amorphous indium gallium zinc oxide with an atomic ratio of In:Ga:Zn = 2:3:1, Ga atom (bonded to 4 O; 3.30 Å from the defect) at an O vacancy with one H 3.0 Å away (charge -1; as H on metal; the missing O was bonded to 2 Ga and 1 Zn; the metals nearest to the vacant site are Zn at 1.8 Å, In at 2.0 Å, In at 2.5 Å, Ga at 3.3 Å and Ga at 3.5 Å) by DFT-r2SCAN (remark: not checked against measurements; a learned potential made the glass; metals trap two of the electrons, and in HSE06 such forms are almost never as stable as charge +1; includes a lasting rearrangement of the glass; without the cell's charged background, about 0.2 eV higher per unit of positive charge; with the core hole its sign may differ) -> initial-state Ga 1s core-level binding energy shift relative to the Ga average in the defect-free film 0.06 eV, initial-state Ga 1s core-level binding energy shift relative to the same atom in the defect-free structure 0.13 eV